DFT (PBEsol) gives a (10-11) slab of hexagonal close-packed nickel (3.7 Å film) a DOS within ~0.2 eV of EF of 2.067 states/eV per atom, a near-EF spin polarization of -82.80 % and a max. atomic spin moment ms of 0.770 Bohr magnetons.

HISS gives a (10-10) slab of Au2Sn3 [#167] (8.4 Å film) (remark: doubtful) a DOS within ~0.2 eV of EF of 0.302 states/eV per atom.

BEEF-vdW gives the (11-20) surface of LaGa2Ge2 [P-3m1] (8.8 Å film) a DOS within ~0.2 eV of EF of 0.570 states/eV per atom.

DFT (r2SCAN) gives Ti3Ru2Pt [#123] a DOS within ~0.2 eV of EF of 0.850 states/eV per atom.

rVV10 gives NbWMoSe6 [#8] a DOS within ~0.2 eV of EF of 0.446 states/eV per atom.

DFT (r2SCAN) predicts that a (10-10) slab of V2WB6 [#191] (13.6 Å film) (remark: doubtful) has a DOS within ~0.2 eV of EF of 0.415 states/eV per atom.

DFT (PBEsol) predicts that the (100) surface of Pd8Au [I4/mmm] (8.3 Å film) has a DOS within ~0.2 eV of EF of 2.130 states/eV per atom.

DFT (r2SCAN) predicts that a (101) slab of SrCu4Sn2 [#140] (14.0 Å film) has a DOS within ~0.2 eV of EF of 0.342 states/eV per atom.

hybrid DFT (HSE06) predicts that a (100) slab of PdAg3 [#59] (9.3 Å film) has a DOS within ~0.2 eV of EF of 0.240 states/eV per atom.

hybrid DFT (HSE06) gives a (010) slab of BaSr2Ga2Si2 [#71] (12.1 Å film) a DOS within ~0.2 eV of EF of 0.374 states/eV per atom.

DFT (PBEsol) predicts that a (0001)-cut slab of nickel(II) selenide (about 8 Å thick) has a DOS within ~0.2 eV of EF of 0.805 states/eV per atom.

HSEsol gives a (110)-cut slab of NbRuRhAl (about 8 Å thick) a DOS within ~0.2 eV of EF of 0.372 states/eV per atom.

TM gives a (110) slab of YPtPdIn [#216] (11.8 Å film) a DOS within ~0.2 eV of EF of 0.549 states/eV per atom.

hybrid DFT (HSE06) gives a (010) slab of Hf3Se4 [#12] (8.9 Å film) a DOS within ~0.2 eV of EF of 0.391 states/eV per atom.

GAM predicts that a (11-20) slab of TiNbAlN [#187] (7.5 Å film) has a DOS within ~0.2 eV of EF of 0.729 states/eV per atom.

DFT (r2SCAN) predicts that a (110) slab of MgAu8Al2 [#12] (7.7 Å film) (remark: doubtful) has a DOS within ~0.2 eV of EF of 0.280 states/eV per atom.